DFT results

r²SCAN-D4//PBE0-D3(BJ) run on the gas-phase reaction GeH3(NH2) → GeH3 + NH2 (remark: not checked against measurements) finished: reaction enthalpy for bond cleavage at 298 K = 327.1 kJ mol⁻¹
PBE0-D3(BJ) run on gas-phase reaction Si(CH2Ph)Cl3 → SiCl3 + CH2Ph finished: reaction enthalpy for bond cleavage at 298 K = 320.9 kJ mol⁻¹, ΔS of reaction at T = 298 K and p = 1 bar = 187 J/(mol K)
ωB97M-V//PBE0-D3(BJ) run on gas-phase reaction Ga(iPrCp)3 → Ga(iPrCp)2 + iPrCp (remark: not checked against measurements; a species has a lower, rearranged form) finished: reaction enthalpy for bond cleavage at 298 K = 258.8 kJ mol⁻¹, reaction Gibbs energy, Δ_rG, at T = 298 K and p = 1 bar = 186 kJ mol⁻¹, reaction Gibbs energy, Δ_rG, at T = 500 K and p = 1 bar = 135 kJ mol⁻¹, reaction Gibbs energy, Δ_rG, at T = 700 K and p = 1 bar = 84 kJ mol⁻¹
ωB97M-V//PBE0-D3(BJ) run on the gas-phase reaction GaMeF2 → GaMeF + F (remark: not checked against measurements) finished: reaction enthalpy for bond cleavage at 298 K = 531.2 kJ mol⁻¹, reaction Gibbs energy, Δ_rG, at T = 298 K and p = 1 bar = 490 kJ mol⁻¹, reaction Gibbs energy, Δ_rG, at T = 500 K and p = 1 bar = 461 kJ mol⁻¹, reaction Gibbs energy, Δ_rG, at T = 700 K and p = 1 bar = 432 kJ mol⁻¹